At the DFT-LDA level, the (11-20) surface of U2SbN2 (P-3m1) (7.6 Å film) shows a net spin moment of 0.52 μB/atom. At the rVV10 level, monoclinic Co2TeO3Cl2 (P2_1/m) (remark: doubtful: it relaxed to a cell whose proportions differ from the given one's by over 8%) shows a net spin moment of 0.75 μB/atom. According to HSE, Ni2Cu3 (C2/m) has a net spin moment of 0.33 μB/atom. According to HSE12, tetragonal RhPd4Ni4 (I4/mmm) has a net spin moment of 0.67 μB/atom. According to r²SCAN, orthorhombic Mn2Co3NiAu2N (Fmm2) has a net spin moment of 1.33 μB/atom. At the DFT-LDA level, monoclinic K2IrBr6 (C2/m) shows a net spin moment of 0.00 μB/atom. According to GAM, the (0001) surface of CrPd3Cu3 (P63/m) (11.0 Å film) (remark: not the ground state) has a net spin moment of 0.60 μB/atom. At the HSEsol level, tetragonal CrNi5Zn4(110) (P4/mmm) (5.5 Å film) shows a net spin moment of 0.46 μB/atom. At the r²SCAN level, tetragonal Cr12Fe2Ru (I4/m) shows a net spin moment of 0.34 μB/atom. According to r2SCAN+rVV10, cubic CsRb2CrF6 (Fm-3m) has a net spin moment of 0.30 μB/atom. According to r2SCAN+rVV10, the (010) surface of Ag2CrGaF8 (Cmmm) (7.6 Å film) has a net spin moment of 0.25 μB/atom. At the GGA-PBEsol level, Ni2MnFe (C2) (remark: doubtful) shows a net spin moment of 0.86 μB/atom. At the GGA-PBEsol level, orthorhombic CoNi3Al3(100) (Imm2) (6.6 Å film) shows a net spin moment of 0.19 μB/atom. At the GGA-PBEsol level, hexagonal CoPd(11-20) (P-6m2) (4.0 Å film) shows a net spin moment of 1.14 μB/atom. At the r²SCAN level, rhombohedral Rh2Co5(11-20) (R-3m) (3.8 Å film) shows a net spin moment of 1.74 μB/atom. According to vdW-DF2, double perovskite In2MnNiO6(010) (5.3 Å film) has a net spin moment of 0.50 μB/atom.